Simulation summary

Nb2 O3 Ta1 (P4_2/mmc) by DFT (r2SCAN) -> mass per unit volume 9.20 g/cc, formation energy with respect to competing phases 5 meV atom⁻¹, cohesion energy 7.09 eV per atom
Mo1 Na1 O6 Ta1 (R3) by DFT (r2SCAN) -> formation energy per atom -2.50 eV per atom